According to linear response in PBEsol, WNb5 (space group Cmmm) has an electron-phonon interaction constant λ of 0.88.